We ran DFT-r2SCAN on hexagonal TiAgAl₂ (P6̄m2, no. 187) and found that its ΔHf is -0.22 eV atom⁻¹.
When Ti2ZrC3 (I4/mmm) is calculated with DFT-PBEsol, the ΔHf is -0.84 eV atom⁻¹.
When TiNiGe half-Heusler is calculated with DFT-PBEsol, the ΔHf is -0.74 eV atom⁻¹.
When hexagonal Ti₂Li (P6₃/mmc, no. 194) is calculated with DFT-PBEsol, the ΔHf is 0.42 eV atom⁻¹.